compound, symmetry, method, result
caesium hexafluoroplatinate(IV) (Cs2PtF6), P-3m1, PBE0, ΔH_f -2.30 eV atom⁻¹
LaRu2Al3, P6/mmm, r²SCAN, ΔH_f -0.55 eV atom⁻¹
"zinc-doped GaSb with a dopant concentration of 10^19.65 cm⁻³, grown at 700 °C and anion share 0.73", -, our DFT code (r²SCAN), log10 of the hole concentration in cm⁻³ 19.65; acceptor ionisation energy 0.0106 eV; supersaturation Δμ -0.744 eV
"Cu overlayer on Ir/Pd(111) (−0.2% applied strain, 190 °C)", -, RPBE, min. ΔE_ex with the 2nd layer 0.35 eV; adsorption energy (ΔE_ads) for CO -0.899 eV
AcAl4, I4/mmm, r²SCAN, total magnetic moment per atom 0.00 μB/atom
Gd3Ni, Cmcm, r²SCAN, ΔH_f -0.17 eV atom⁻¹
impurity atom of magnesium in the Al15Ga18In3N36 lattice, -, VASP (PBE+U), E_t − E_v 0.3726 eV; log10 hole capture coefficient -4.90 cm³/s; luminescence energy E_lum 2.86 eV; radiative electron trapping coefficient 0.445 10⁻¹³ cm³/s
"magnesium-doped InP with a dopant concentration of 10^16.7 cm⁻³, grown at 1000 °C and anion share 0.7", -, VASP (PBEsol with hybrid band edges), log10 of the hole concentration in cm⁻³ 16.65; log₁₀ of the concentration of compensating charges in cm⁻³ 15.69; solid solubility as log10(atoms/cm³) 19.05; supersaturation Δμ -0.804 eV
platinum disulphide (PtS2), P21/c, r²SCAN+D4, total magnetic moment per atom 0.00 μB/atom
"Ge: germanium with 2 N and 1 Si added, in charge state +2, structure 753262", -, our DFT code (PBEsol), E − E_start -0.73 eV
LiSb2Te4, R3m, r²SCAN, ΔH_f -0.21 eV atom⁻¹
Nb2TcRhAs2, Pmn21, r²SCAN, ΔH_f -0.58 eV atom⁻¹
ThMnGe, P4/nmm, GGA-PBE, calculated E_gap 0.00 eV
ScRe, Pm-3m, GGA-PBE, total magnetic moment per atom 0.00 μB/atom
lithium zinc orthosilicate (Li2ZnSiO4), Pc, r²SCAN, electronic dielectric permittivity ε_el (r2SCAN meta-GGA) 2.84
Sc2CO, I41/amd, HSE06+D3, mass per unit volume 4.27 g cm⁻³; energy above the convex hull of competing phases -88 meV/atom